{"compound": "pristine W(110)", "system": "reaction Hf(NMe2)4 → C8H23HfN4* + H* (by C-H scission; Hf(NMe2)4 = tetrakis(dimethylamido)hafnium) at a full inhibitor layer of iodoethane (bound by EtI → C2H4* + I* + ½ H2; 2.7 per nm²), 1.48 nm² cell, gas at 10 Pa", "method": "transition-state theory on rev-vdW-DF2//r²SCAN+rVV10", "remark": "not checked against measurements; assumes that the H is carried off; the inhibitors move aside, over an unknown barrier; with estimated vibrations", "log10 of the site-normalized net reaction rate in s⁻¹ at 150 °C, with competing channels neglected": -12.5, "log10 of the site-normalized net reaction rate in s⁻¹ at 250 °C, with competing channels neglected": -11.5, "log10 of the site-normalized net reaction rate in s⁻¹ at 350 °C, with competing channels neglected": -10.7}
{"compound": "bond scission of adsorbed Ti(C2H4)(CH3)Cl2 that gives Ti(CH3)Cl2* and C2H4* on the Al-terminated (110) surface of Al3Ti", "method": "harmonic transition-state theory on r²SCAN+rVV10//rev-vdW-DF2", "remark": "the same calculation in rev-vdW-DF2 missed its lab check on barriers; may include the slab's own magnetism", "log10 of the site-normalized backward rate constant in s⁻¹ at unit coverages, 300 °C": 10.9}
{"compound": "carbon-bridged OSG (SiCOH) with bridging CH2:O = 1:3 (model Si32C16O48H32)", "system": "reaction Si-O + HF → Si-F + H-O of one molecule with one Si-O bond, lowest found in a search over such bonds", "method": "rev-vdW-DF2 on r²SCAN+rVV10 geometries", "remark": "barely checked against measurements; the glass is a bond-switching model; probably about 0.2 eV too low, to judge by coupled cluster on molecules", "transition state energy ETS (referenced to the free gas and pristine glass) [eV]": 0.41}
{"compound": "WAs2", "space_group": "C2/m", "system": "r2SCAN structure, axes b < c < a", "method": "DFT-PBEsol", "Fermi velocity averaged over the Fermi surface [×10⁵ m/s]": 4.43}
{"compound": "Se_i (within the layer) in free-standing monolayer MoSSe (Janus 2H)", "method": "rev-vdW-DF2", "remark": "the same atoms are lower as another defect; not checked against measurements", "E^f[X^0] with μ_Se fixed at bulk elemental Se [eV]": 5.95}
{"compound": "isolated neutral B–P diatomic system", "system": "lowest electronic state found, classical scattering by the repulsive part of the potential, by centre-of-mass energy", "method": "scalar-relativistic Hartree-Fock", "remark": "not checked against measurements", "momentum transfer cross-section σmt at a collision energy of 100 eV [Å²]": 1.82, "momentum transfer cross-section σmt at a collision energy of 300 eV [Å²]": 0.868, "momentum transfer cross-section σmt at a collision energy of 1000 eV [Å²]": 0.350, "momentum transfer cross-section σmt at a collision energy of 3000 eV [Å²]": 0.122}
{"compound": "reaction GaH(OH)(g) + e⁻ → GaH⁺(g) + OH⁻(g) + e⁻", "method": "PBE0-D3(BJ)//ωB97X-D3(BJ)", "remark": "not checked against measurements", "reaction threshold energy from thermochemistry at 0 K [eV]": 9.69}
{"compound": "wurtzite-structure Al0.83Sc0.17N with 12.5% of its cation sites occupied by La", "system": "stress-free, one quasi-random Al34Sc8La6N48 cell, single domain", "method": "r²SCAN+rVV10", "remark": "this method missed its lab check", "piezoelectric strain constant d33 [pm/V]": 14.6, "piezoelectric strain constant d31 [pm/V]": -6.0, "piezoelectric strain constant d15 [pm/V]": -6.3, "clamped-film piezoelectric coefficient d33,f along c [pm/V]": 8.80}
{"compound": "a-InGaZnO (In:Ga:Zn = 10:1:1)", "system": "In atom (bonded to 5 O; 2.86 Å from the defect) at interstitial H (charge -1; as a hydroxyl; nearest metals Zn at 2.3 Å, Ga at 2.4 Å, In at 2.6 Å, In at 2.6 Å and In at 2.9 Å)", "method": "DFT (r2SCAN)", "remark": "such values missed their lab check, which had only other elements; a learned potential made the glass; it may ionize in a larger cell; metals trap two of the electrons, and in HSE06 such forms are almost never as stable as charge +1; includes a lasting rearrangement of the glass", "¹¹⁵In C_Q [MHz]": 203, "electric field gradient asymmetry parameter": 0.51}
{"compound": "Ru(0001) surface with a 1/4 ML p(2×2) oxygen adlayer in hcp hollow sites", "system": "surface Ru atom (bonded to O and 9 Ru, and to C and S of the adsorbate; 1.1 Å below the adsorbate-free surface's top heavy atom) beside intact adsorbed COS, coverage 0.99 per nm²", "method": "r²SCAN+rVV10", "remark": "partly dissociated, with a bond stretched by over 18%; at best metastable, as a reacted form is lower", "r(Ru-O) [Å]": 2.06, "minimum bond distance r_min(Ru–Ru) [Å]": 2.60, "d_max(Ru–Ru) [Å]": 2.85, "interatomic distance of the Ru-C bond (substrate to adsorbate) [Å]": 2.18, "interatomic distance of the Ru-S bond (substrate to adsorbate) [Å]": 2.36}
{"compound": "A15 Mo3Al", "space_group": "Pm-3n", "method": "TASK", "remark": "not checked against measurements", "Sharvin conductance per unit area through the (001) plane [×10¹⁵ S/m²]": 0.556, "Sharvin conductance per unit area through the (110) plane [×10¹⁵ S/m²]": 0.488, "Sharvin conductance per unit area through the (111) plane [×10¹⁵ S/m²]": 0.498, "average Sharvin conductance per unit area over all plane orientations [×10¹⁵ S/m²]": 0.515}
{"compound": "InP", "space_group": "F-43m", "system": "ordered alloy with Sc on 1 of 8 In sites, neutral In7ScP8 cell of symmetry F-43m, in tension along [111], other stresses relaxed", "method": "DFT (r2SCAN)", "remark": "on a coarse k-mesh that may miss the band edges", "E_LUMO − E_HOMO at the r²SCAN σ_max (0 in case of carrier doping by the impurity) [eV]": 0.08}
{"compound": "c-indium sesquioxide", "system": "O monovacancy (VO), in its lowest form at each charge", "method": "DD-r²SCAN", "remark": "not checked against measurements", "relaxation volume ΔV_rel of the +1 charge state, Fermi energy at the valence band edge [Å³]": 1.9, "defect relaxation volume in charge state +1 at EF = E_CBM [Å³]": 7.6}
{"compound": "monoclinic hafnium dioxide", "space_group": "P21/c", "system": "Ir-for-Hf substitution (IrHf), net spin 0 μB at charge -1 and 1 μB at charge -2", "method": "r²SCAN + one-dimensional multiphonon theory with HSE06 coupling", "remark": "a lower electronic state was found; one charge is never the lowest (negative U); the carrier changes its orbital on the way; one vibration describes it poorly; the host also self-traps holes; from an extrapolated curve; other routes probably dominate; such values missed their lab check badly, and real capture can be far faster", "direct multiphonon-emission cross section for valence-band hole capture at 300 K, q = -2 [cm²]": 6.3e-17}
{"compound": "RuCl⁺ + CO + 2e⁻ channel in electron ionization of gas-phase RuCl(CO)", "method": "B2GP-PLYP-D3(BJ)//ωB97X-D3(BJ)", "remark": "not checked against measurements; a ground state's spin is unsure", "reaction threshold energy from thermochemistry at 0 K [eV]": 10.13}
{"compound": "interstitial Sb in a-SiCN:H with 39 at.% H", "system": "charge +3, Fermi level at mid-gap, mean over cells' lowest sites", "method": "PBEsol on r²SCAN geometries", "remark": "not checked against measurements; the glass is a bond-switching model; the glass settled further in some cells", "solution energy referenced to bulk Sb [eV]": 6.63, "solution energy referenced to the isolated Sb atom [eV]": 3.53}
{"compound": "the aqueous equilibrium [Ga(H2O)6]³⁺ + C4H4O4²⁻ ⇌ [Ga(C4H4O4)(H2O)5]⁺ + H2O", "system": "ligand, in any protonation state: succinate", "method": "ωB97M-V/SMD//B3LYP-D4 with 12 explicit outer waters", "remark": "this method missed its lab check; the method's mean absolute error on like measurements is 1.8 log units", "log10 of the complex formation constant at 25 °C": 7.5, "standard free energy of reaction (ΔG°_r, 25 °C) [kJ/mol]": -43.0}
{"compound": "Ge", "space_group": "Fd-3m", "system": "ordered alloy with Si on 1 of 8 Ge sites, neutral Ge7Si cell of symmetry P-43m, in shear on (111) along [11-2], other stresses relaxed", "method": "DFT (r2SCAN)", "shortest Ge–Ge bond length at peak stress among bonds present in the unstrained crystal [Å]": 2.44, "longest Ge–Ge bond length at peak stress (bonds as defined in the unstrained crystal) [Å]": 2.53, "shortest Ge–Si bond length at peak stress among bonds present in the unstrained crystal [Å]": 2.4, "max. Ge-Si interatomic distance at max. stress (zero-strain neighbor list) [Å]": 2.47}
{"compound": "gaseous GaCl2(NH2)", "system": "name: amidodichlorogallium", "method": "B2GP-PLYP-D3(BJ)//ωB97X-D3(BJ)", "first vertical ionization energy [eV]": 10.38}
{"compound": "a-InGaZnO4 at a low density of 5.24 g/cm³", "system": "In atom (bonded to 4 O; to 5 O without the defect; 2.50 Å from the defect) at an O vacancy (charge 0; the missing O was bonded to 2 In and 1 Zn; nearest metals In at 1.8 Å, Zn at 2.1 Å, In at 2.5 Å, Ga at 3.1 Å and Ga at 3.6 Å)", "method": "DFT (r2SCAN)", "remark": "not checked against measurements; a learned potential made the glass; with the core hole its sign may differ", "In 1s XPS binding energy shift (initial-state approximation) referenced to the mean of all In sites in the defect-free film [eV]": 0.22, "In 1s binding energy shift in the initial-state approximation, relative to the same atom without the defect [eV]": 0.25}
{"compound": "unsaturated bond on a C atom bonded to three Si atoms, close to the interface of SiO2 on the polar faces of 4H-SiC, model 4", "system": "0.8 Å into the 4H-SiC from interface 2, the C face, (000-1), of 4H-SiC against SiO2, total charge 0, reaction: C• + H2 → C-H + H", "method": "hybrid DFT (HSE06)", "remark": "one path at one site in one model; this method missed its lab check", "energy barrier from the initial state to the transition state [eV]": 0.39, "energy of the transition state relative to the final state [eV]": 0.36, "energy difference between final and initial states, E_f − Ei [eV]": 0.03}
{"compound": "a-InGaZnO (In:Ga:Zn = 2:1:3)", "system": "O atom (bonded to 2 In and 1 Ga; 3.92 Å from the defect) at interstitial H (charge -1; as a hydroxyl; nearest metals Zn at 2.4 Å, Ga at 2.5 Å, In at 2.7 Å, In at 2.7 Å and In at 2.7 Å)", "method": "HSE06 on r²SCAN geometries", "remark": "such values missed their lab check; a learned potential made the glass; metals trap two of the electrons, and in HSE06 such forms are almost never as stable as charge +1; includes a lasting rearrangement of the glass", "electric quadrupole coupling constant C_Q of the O-17 nucleus [MHz]": 4.91}
{"compound": "reaction CH3CHC* → CH2CHC* + H* on Ru/Si-terminated CsCl-type RuSi(110)", "method": "harmonic transition-state theory on optB88-vdW//rev-vdW-DF2", "remark": "the same calculation in rev-vdW-DF2 missed its lab check on barriers", "log10 of the forward rate coefficient in s⁻¹ at 200 °C": -0.7, "log10 of the forward rate coefficient in s⁻¹ at 300 °C": 1.7, "log10 of the forward rate coefficient in s⁻¹ at 400 °C": 3.4, "log10 of the site-normalized backward rate constant in s⁻¹ at unit coverages, 300 °C": 5.1}
{"compound": "isolated neutral F–Xe diatomic system", "system": "lowest electronic state found, the interaction energy over the bare nuclei's repulsion", "method": "scalar-relativistic r²SCAN", "remark": "not checked against measurements", "φ(r = 1.1 Å)": 0.00761, "φ(r = 1.2 Å)": 0.00504, "φ(r = 1.3 Å)": 0.00333, "φ(r = 1.4 Å)": 0.00218, "φ(r = 1.5 Å)": 0.00141, "φ(r = 1.6 Å)": 0.000879}